First-principles data

orthorhombic Y2NiS (Cmcm) was studied in r²SCAN, where its C11 equals 138 GPa, its C12 equals 45.6 GPa, its C13 equals 83.9 GPa, its C22 equals 139 GPa, its C23 equals 58.0 GPa and its C33 equals 139 GPa.
monoclinic YScNi2Sb2 (Pm) was studied in r²SCAN, where its C44 equals 60.2 GPa, its C55 equals 58.5 GPa, its C66 equals 78.8 GPa, its C15 equals -1.4 GPa, its C25 equals 0.5 GPa and its C35 equals -0.4 GPa.
Within r²SCAN, monoclinic CuInSeS (Cc) is found to have a C11 of 106 GPa, a C12 of 36.7 GPa, a C13 of 57.3 GPa, a C22 of 106 GPa, a C23 of 57.4 GPa and a C33 of 87.8 GPa.
Within r²SCAN, monoclinic Mn2Al5 (C2/m) is found to have a C11 of 154 GPa, a C12 of 57.0 GPa, a C13 of 37.9 GPa, a C22 of 177 GPa, a C23 of 40.8 GPa and a C33 of 214 GPa.
Within r²SCAN, monoclinic IrZnB (P21/m) is found to have a C11 of 433 GPa, a C12 of 105 GPa, a C13 of 212 GPa, a C22 of 302 GPa, a C23 of 124 GPa and a C33 of 357 GPa.
Within r²SCAN, monoclinic CsUO3Cl (P21/m) is found to have a C44 of 14.8 GPa, a C55 of 6.4 GPa, a C66 of 17.2 GPa, a C15 of -1.7 GPa, a C25 of 2.5 GPa and a C35 of 0.1 GPa.
SrP2O6 (P21/c) was studied in r²SCAN, where its C44 equals 36.0 GPa, its C55 equals 19.6 GPa, its C66 equals 22.6 GPa, its C15 equals -1.2 GPa, its C25 equals -2.1 GPa and its C35 equals 0.7 GPa.
Within r²SCAN, trigonal AlSiO3 (P-31m) is found to have a C11 of 387 GPa, a C12 of 99.8 GPa, a C13 of 76.2 GPa, a C33 of 260 GPa, a C44 of 63.6 GPa and a C15 of -22.7 GPa.
triclinic C14H8CuN6O2 (P-1) was studied in r2SCAN+rVV10, where its C24 equals 1.9 GPa, its C25 equals -0.4 GPa, its C26 equals -8.6 GPa, its C34 equals -0.3 GPa, its C35 equals -5.2 GPa and its C36 equals 0.3 GPa.
Mn2V3Sb(PO4)6 (P1) was studied in r2SCAN+U, where its C11 equals 204 GPa, its C12 equals 101 GPa, its C13 equals 106 GPa, its C22 equals 236 GPa, its C23 equals 106 GPa and its C33 equals 209 GPa.
Within r2SCAN+U, Nb4VO12 (P1) is found to have a C24 of 21.2 GPa, a C25 of -3.0 GPa, a C26 of 5.9 GPa, a C34 of 10.9 GPa, a C35 of 1.0 GPa and a C36 of -7.8 GPa.
Within r²SCAN, tetragonal MnPtZnGa (I-4m2) is found to have a C11 of 222 GPa, a C12 of 89.2 GPa, a C13 of 128 GPa, a C33 of 161 GPa, a C44 of 83.0 GPa and a C66 of 54.4 GPa.
TaMo3 (Immm) was studied in r²SCAN, where its C11 equals 470 GPa, its C12 equals 151 GPa, its C13 equals 149 GPa, its C22 equals 405 GPa, its C23 equals 217 GPa and its C33 equals 404 GPa.
monoclinic BaCa2F7 (C2/m) was studied in r²SCAN, where its C46 equals -1.6 GPa.
Ca3Al2Sn2 (Immm) was studied in r²SCAN, where its C44 equals 19.3 GPa, its C55 equals 33.3 GPa and its C66 equals 31.3 GPa.
orthorhombic YFe2In (Pmma) was studied in r²SCAN, where its C11 equals 163 GPa, its C12 equals 70.9 GPa, its C13 equals 29.0 GPa, its C22 equals 149 GPa, its C23 equals 52.1 GPa and its C33 equals 149 GPa.
tetragonal YPd6Cu (P4/mmm) was studied in r²SCAN, where its C11 equals 181 GPa, its C12 equals 134 GPa, its C13 equals 140 GPa, its C33 equals 185 GPa, its C44 equals 72.4 GPa and its C66 equals 60.8 GPa.
Within r²SCAN, rhombohedral Mg2Cu3Ge (R-3m) is found to have a C11 of 193 GPa, a C12 of 56.0 GPa, a C13 of 54.1 GPa, a C33 of 201 GPa, a C44 of 56.5 GPa and a C14 of 9.7 GPa.
orthorhombic HfMoCr (Imma) was studied in r²SCAN, where its C11 equals 242 GPa, its C12 equals 118 GPa, its C13 equals 95.8 GPa, its C22 equals 302 GPa, its C23 equals 128 GPa and its C33 equals 194 GPa.
La2Pd4Zn3 (Cmce) was studied in r²SCAN, where its C44 equals 32.4 GPa, its C55 equals 46.8 GPa and its C66 equals 18.6 GPa.
Within r2SCAN+U, monoclinic BiMnSnO6 (Pc) is found to have a C44 of 83.3 GPa, a C55 of 81.6 GPa, a C66 of 142 GPa, a C15 of 3.2 GPa, a C25 of 5.8 GPa and a C35 of -13.8 GPa.
Within r²SCAN, rhombohedral Ti8C4O3N (R-3m) is found to have a C11 of 473 GPa, a C12 of 143 GPa, a C13 of 141 GPa, a C33 of 460 GPa, a C44 of 166 GPa and a C14 of -9.7 GPa.
Ba2Au3Zn4Sn (P-4m2) was studied in r²SCAN, where its C11 equals 89.3 GPa, its C12 equals 35.3 GPa, its C13 equals 57.7 GPa, its C33 equals 84.1 GPa, its C44 equals 21.6 GPa and its C66 equals 9.0 GPa.
Within r²SCAN, triclinic Sr5Ti2N6 (P-1) is found to have a C11 of 145 GPa, a C12 of 48.8 GPa, a C13 of 43.6 GPa, a C22 of 158 GPa, a C23 of 53.6 GPa and a C33 of 128 GPa.
luneburgite Mg3[BPO4(OH)3]2·6H2O was studied in r2SCAN+rVV10, where its C44 equals 30.0 GPa, its C55 equals 31.4 GPa, its C66 equals 39.5 GPa, its C14 equals -2.5 GPa, its C15 equals 7.9 GPa and its C16 equals -3.7 GPa.
Within r2SCAN+rVV10, V2O5 (Pnma) is found to have a C44 of 32.4 GPa, a C55 of 27.4 GPa and a C66 of 39.3 GPa.
Within r²SCAN, orthorhombic TiTaSi (Fddd) is found to have a C44 of 122 GPa, a C55 of 111 GPa and a C66 of 138 GPa.
LaCr4N4 (I4/m) was studied in r²SCAN, where its C16 equals -1.7 GPa.
Within r2SCAN+U, triclinic MnSnF4 (P-1) is found to have a C45 of -4.8 GPa, a C46 of -2.0 GPa and a C56 of -4.5 GPa.
Within r²SCAN, triclinic Cu5Sc5O13 (P1) is found to have a C44 of 66.3 GPa, a C55 of 56.9 GPa, a C66 of 49.9 GPa, a C14 of 3.3 GPa, a C15 of 3.8 GPa and a C16 of -9.7 GPa.
Within r²SCAN, hexagonal KZnBe3F9 (P-6c2) is found to have a C11 of 83.9 GPa, a C12 of 33.2 GPa, a C13 of 39.0 GPa, a C33 of 86.6 GPa and a C44 of 23.2 GPa.
triclinic C18H20Au2N8 (P-1) was studied in r2SCAN+rVV10, where its C45 equals -10.8 GPa, its C46 equals -2.2 GPa and its C56 equals 1.7 GPa.